At the r2SCAN level, BiLi2Rb in Fm-3m shows a volume of 26.8 Å3/atom. At the PET-OMat-S (machine-learned potential) level, Au2Ga2MgY in P-3m1 shows a volume of 19.7 Å3/atom. According to r2SCAN+D3(BJ)-ATM, In5GaS8 in I-4 (+1% uniaxial strain along [110]) has a volume of 23.1 Å3/atom. According to SevenNet-l3i5 (machine-learned potential), Al2CoMoNi2 in I4/mmm has a volume of 12.5 Å3/atom.